DFT results

Within B3LYP, the magnesium iron hydride Mg2FeH6 (space group No. 225) is found to have a calculated electronic band gap of 4.58 eV.